- MoPd$_7$ intermetallic (I4/mmm), (100) surface plane, 3.9 Å thin film: hybrid DFT (HSE06) average DOS within approximately ±0.2 eV of the Fermi level 0.492 states/eV per atom
- Nb8Au (I4/mmm), (101) surface, 12.7 Å film: hybrid DFT (HSE06) average DOS within approximately ±0.2 eV of the Fermi level 0.730 states/eV per atom
- Mo$_4$NbSSe$_9$ (Cm), freestanding sheet, 1 ML: r2SCAN+D3(BJ) average DOS within approximately ±0.2 eV of the Fermi level 0.422 states/eV per atom
- MgLa$_2$Al intermetallic (P4/mmm), (110) surface plane, 10.7 Å thin film: DFT (r2SCAN) (remark: doubtful: the cells may differ in a second way, such as a distortion that only some of them made, so their differences needn't come from the stated change) average DOS within approximately ±0.2 eV of the Fermi level 1.101 states/eV per atom